Calculated properties

* CsPtI₅ [C2/m]: r²SCAN+rVV10 calculated band-gap energy 0.45 eV
* K2SnH2S3 [P1]: r²SCAN calculated band-gap energy 2.12 eV